PBE+D3 gives LiSbS2 in R-3m a lowest optical phonon at the zone centre (negative if imaginary) of 32.73 cm⁻¹.
r2SCAN+D3(BJ) gives Ge4Si5C3 in P3m1 (remark: doubtful) a density of states within about 0.4 eV of the Fermi level of 0.122 states/eV per atom.
DFT-r2SCAN gives FeRuCa3O6 in #167 a net magnetic moment of 0.5 μB per atom.
r2SCAN+D3(BJ)-ATM predicts that TaNbRu2 in P4mm (+3% biaxial strain in the (110) plane) has a density of states within about 0.4 eV of the Fermi level of 0.746 states/eV per atom.
DFT-PBEsol gives MnNbC in #30 (ε_[001] = +1.2%, uniaxial) a density of states within about 0.4 eV of the Fermi level of 0.684 states/eV per atom, a spin polarisation near the Fermi level of 18.32 %, a largest spin moment on one atom of 1.571 μB, an energy relative to the unstrained cell of 1.035 meV/atom and a uniaxial stress, positive in tension of 2.649 GPa.
DFT (LDA) predicts that Sr2GeTe3 in P-3m1 (remark: doubtful: it includes the strain energy of another functional's geometry) has a formation energy of -1.1 eV per atom.
DFT-PBE predicts that antiperovskite Fe3RhN in Pm-3m (+1% biaxial strain in the (001) plane) has a largest spin moment on one atom of 2.544 μB, an energy relative to the unstrained cell of 2.246 meV/atom and a mean in-plane stress, positive in tension of 3.239 GPa.
PBE+D3(BJ) predicts that beta-NaS in #194 (ε_[0001] = -0.5%, uniaxial) has a calculated smallest direct gap of 1.281 eV.
rSCAN gives double perovskite IrLaBa2O6 in #148 (-1.2% (0001) biaxial strain) a density of states within about 0.2 eV of the Fermi level of 0.356 states/eV per atom, a spin polarisation near the Fermi level of -100 % and a largest spin moment on one atom of 1.199 μB.
DFT-r2SCAN gives Sn4SeTe3 in P4/mmm (-1.5% biaxial strain in the (001) plane) a mean in-plane stress, positive in tension of -2.219 GPa.
DFT-r2SCAN predicts that CuTa in #129 has a density of 13.49 g/cm³, a mean distance to the nearest neighbour of 2.634 Å, a lattice constant a of 3.234 Å, a lattice constant c of 5.757 Å and a shortest distance from Cu to another atom of 2.595 Å.
PBE+D3(BJ) predicts that CdSe in #216 (same cell size and shape as CdS) has a bulk modulus of 85 GPa. Experiment gives unstrained CdSe (P63mc) a bulk modulus of 53 GPa.
revPBE gives VCu3KS4 in #215 a net magnetic moment of 0.1 μB per atom.
rSCAN gives GeSi3C6 in Cm (-2% biaxial strain in the (001) plane) a calculated band gap of 0.0 eV.
DFT-PBE gives zinc-blende BAs (-0.5% (001) biaxial strain) a static dielectric constant of 10.
DFT-PBEsol gives Ta2TiCN2 in #164 a volume of 10 Å³ per atom.